DFT results

interstitial O near the interface of monoclinic ZrO2(001) on amorphous SiO2, 4.1 Å into the amorphous SiO2 from interface 1, bonded to 2 Si at charge 0, bonded to 2 Si at charge -2 by HSE06 (remark: one site in one model; includes a wider rearrangement of the stack; the defect moves or rebonds away from this site; not converged with the cell's size; its depth differs with its charge; this method missed its lab check; includes rebonding) -> mass-weighted displacement ΔQ between the charge states (0/-2) 19.6 amu^½ Å
β-Si3N4 in P63/m, no. 176, Si-site vacancy adjacent to a H interstitial defect, overall spin moment 0 μB when the defect charge is +1, 1 μB when it is 0, metastable arrangement when it is 0 by HISS (remark: the same atoms are lower as another defect) -> mass-weighted displacement ΔQ between the charge states (+1/0) 1.63 amu^½ Å, largest displacement of an atom between the charge states (+1/0) 0.31 Å
ZnSe, antisite Se on the Zn sublattice, spin-polarized, total moment 0 μB at charge state 0 and 1 μB at charge state -1 by DD-r2SCAN -> mass-weighted displacement ΔQ between the charge states (0/-1) 8.12 amu^½ Å, largest displacement of an atom between the charge states (0/-1) 0.69 Å
α-quartz SiO2 in P3221, no. 154, F-for-O substitution adjacent to a S-for-O substitution, overall spin moment 1 μB when the defect charge is 0, 0 μB when it is -1, metastable arrangement when it is -1 by HSE06 (remark: one charge is never the lowest (negative U)) -> mass-weighted displacement ΔQ between the charge states (0/-1) 7.93 amu^½ Å, largest displacement of an atom between the charge states (0/-1) 0.61 Å